Task: estimate the HSE06 hybrid DFT result for a neutral Ga-on-Co antisite defect (Ga_Co) in rhombohedral Al3 Co3 Ga1 (R-3m, rhombohedral) (28-atom host supercell, chemical potentials taken from the elemental phases) (remark: doubtful: it includes the strain energy of another functional's geometry).
Answer: formation energy 1.6 eV